hafnium cobalt ruthenium boride (Hf3Co2RuB3) (Amm2)
functional: DFT-PBEsol
mean interatomic distance between cobalt and its 12 nearest neighbouring atoms: 2.543 Å

Fe2CoPt3Ni2 (Fmm2)
functional: DFT-PBEsol
mean interatomic distance between cobalt and its 12 nearest neighbouring atoms: 2.608 Å

CoNi4Cu intermetallic (Cm)
functional: DFT-PBE
mean interatomic distance between cobalt and its 12 nearest neighbouring atoms: 2.496 Å
mean interatomic distance between nickel and its 12 nearest neighbouring atoms: 2.501 Å

Co8IrAg2Cu intermetallic (Pm)
functional: DFT-PBEsol
mean interatomic distance between cobalt and its 12 nearest neighbouring atoms: 2.546 Å
mean interatomic distance between iridium and its 12 nearest neighbouring atoms: 2.550 Å